Task: estimate the vdW-DF2 result for (dimethylamino)silane on clean Co(0001) (coverage 1.19 × 10¹⁴ cm⁻², molecular state) (remark: the same calculation in r2SCAN+rVV10 missed its lab check; partly dissociated, with a bond stretched by over 18%; at best metastable, as a reacted form is lower in r2SCAN+rVV10).
Answer: E_slab+ads − E_slab − E_ads,free -0.95 eV

Task: estimate the HSE06-D3//r²SCAN+rVV10 result for (1,5-cyclooctadiene)(ethylcyclopentadienyl)iridium adsorbed on hydroxylated α-Al2O3(0001), with 15.3 bridging OH per nm² (coverage 0.73 × 10¹⁴ cm⁻², molecular state) (remark: not checked against measurements).
Answer: E_slab+ads − E_slab − E_ads,free -1.14 eV